a-InGaO (In:Ga = 1:5), Ga atom (bonded to 4 O; 3.96 Å from the defect) at an O vacancy holding two H (charge 0; as two H on metals; the missing O was bonded to 3 Ga; nearest metals Ga at 2.0 Å, Ga at 2.1 Å, Ga at 2.5 Å, Ga at 3.4 Å and In at 3.5 Å)
functional: HSE06 on r2SCAN geometries
remark: such values missed their lab check; a learned potential made the glass
quadrupole coupling C_Q of ⁷¹Ga: -14.4 MHz